KRbGd$_2$Se$_2$S$_2$ (Pm), 2 + 2 superlattice / MACE-MPA-0 (machine-learned potential) / formation enthalpy: -1.82 eV per atom
CrO$_2$ (chromium(IV) oxide) (R3m) / DFT-LDA (remark: doubtful: it includes the strain energy of another functional's geometry) / formation enthalpy: -2.11 eV per atom; vs observed: CrO2 (P42/mnm): formation enthalpy = -582 kJ/mol (298 K)
InHSe (P-1) / RPA@r2SCAN / formation enthalpy: -0.40 eV per atom
TlKCdO2 (I4mm) / r2SCAN meta-GGA / formation enthalpy: -0.92 eV per atom
Ag$_8$InSbBi$_2$ (P-4m2), 1 + 1 superlattice / rev-vdW-DF2 (remark: doubtful: it includes the strain energy of another functional's geometry) / formation enthalpy: 0.05 eV per atom
BaSrMg$_2$Si$_2$ (barium strontium magnesium silicide) (P4mm) / DFT (PBEsol) / formation enthalpy: -0.43 eV per atom
Sr-Al-In-Bi compound Sr$_2$AlInBi$_4$ (P4/mmm), 1 + 1 superlattice / r2SCAN meta-GGA / formation enthalpy: -0.39 eV per atom
Pd-Ag-Zn compound Pd$_2$AgZn (P4/mmm) / RPA@r2SCAN / formation enthalpy: -0.40 eV per atom
Ba$_2$Zn$_4$Si$_3$Ge (Amm2) / r2SCAN meta-GGA / formation enthalpy: -0.37 eV per atom
AgCu$_2$Br$_4$ (silver copper bromide) (P-42m) / r2SCAN meta-GGA / formation enthalpy: -0.52 eV per atom
InGaBiAs (indium gallium bismuth arsenide) (Pmm2), 3 + 3 superlattice / PET-MAD-S 1.6 (machine-learned potential) / formation enthalpy: -0.17 eV per atom
FeNi5 (Cmmm) / DFT (PBEsol) / formation enthalpy: -0.06 eV per atom
Ca-Pd-In compound Ca$_2$Pd$_2$In (Immm) / vdW-DF-C09 (remark: doubtful: it includes the strain energy of another functional's geometry) / formation enthalpy: -0.72 eV per atom
A15 V3Ga (Pm-3n) / r2SCAN meta-GGA / formation enthalpy: -0.23 eV per atom
hexagonal Ni$_3$Sn / r2SCAN meta-GGA / formation enthalpy: -0.14 eV per atom; vs observed: formation enthalpy = -0.258 eV/atom (LT, 298 K, nominal composition Ni0.74Sn0.26, tin solution calorimetry)
Sr-Au-Pb compound SrAuPb$_2$ (Cmcm) / DFT (PBEsol) / formation enthalpy: -0.39 eV per atom
BaLiAs (barium lithium arsenide) (Cmcm) / r2SCAN meta-GGA / formation enthalpy: -1.01 eV per atom
BaLaCuS$_3$ (barium lanthanum copper sulfide) (P2$_1$/m) / PET-MAD-S 1.6 (machine-learned potential) / formation enthalpy: -2.00 eV per atom
Zr-Cu-Ga compound ZrCuGa (P6$_3$/mmc) / DFT-LDA / formation enthalpy: -0.48 eV per atom
ordered ZnS$_{0.5}$Se$_{0.5}$ (I-42d) / DFT (PBEsol) / formation enthalpy: -0.74 eV per atom
TaMoV$_2$C$_2$ (tantalum molybdenum vanadium carbide) (Pm) / AM05 (remark: doubtful: it includes the strain energy of another functional's geometry) / formation enthalpy: -0.46 eV per atom
Ti-Co-Cu compound TiCo$_2$Cu (P4/mmm) / r2SCAN meta-GGA (remark: doubtful) / formation enthalpy: -0.14 eV per atom
LiNbO3-type magnesium titanium trioxide / SevenNet-l3i5 (machine-learned potential) / formation enthalpy: -2.94 eV per atom; vs observed: MgTiO3 (geikelite, R-3): formation enthalpy = -1572.8 kJ/mol (298.15 K)
Cd2ZnHgS4 (Pm), 1 + 1 superlattice / r2SCAN meta-GGA / formation enthalpy: -0.67 eV per atom
BaPdRuSi$_2$ (barium palladium ruthenium silicide) (I-4m2) / DFT (PBEsol) / formation enthalpy: -0.68 eV per atom
Co-Pt-Al-Ga compound Co$_4$Pt$_2$Al$_3$Ga$_3$ (Pmmm), 1 + 1 superlattice / r2SCAN meta-GGA / formation enthalpy: -0.50 eV per atom